Computed values

Cl diffusion along the Σ9 (114)[1-10] symmetric tilt grain boundary in fcc Rh
functional: RPBE
remark: the same calculation in r2SCAN missed its lab check; may depend on the cell's width
barrier to chlorine migration by an interstitial or interstitialcy mechanism along [22$\bar{1}$]: 2.17 eV

Cl grain-boundary diffusion in fcc Cu along the Σ5 (210)[001] symmetric tilt boundary
functional: RPBE
remark: the same calculation in r2SCAN missed its lab check; may depend on the cell's width
barrier to chlorine migration by an interstitial or interstitialcy mechanism along [1$\bar{2}$0]: 0.93 eV

diffusion of chlorine along the Σ3 (112)[1$\bar{1}$0] symmetrical tilt grain boundary in body-centered cubic tungsten
functional: PBEsol
remark: the same calculation in r2SCAN missed its lab check; metastable, as the host can rebuild around the defect
barrier to chlorine migration by an interstitial or interstitialcy mechanism along [1$\bar{1}$0]: 1.48 eV
barrier to chlorine migration by an interstitial or interstitialcy mechanism along [11$\bar{1}$]: 1.39 eV